Simulation summary

dissociation of adsorbed SiHF into adsorbed SiH and F on Ni/Si-terminated NiSi(010) (b < a < c setting) by RPBE//rev-vdW-DF2 (remark: the barrier may be far too high, as the top wasn't joined to the reactant; no saddle, as the path falls straight to the products) -> ΔE<sub>max</sub> of the proposed path vs. adsorbed reactant 0.53 eV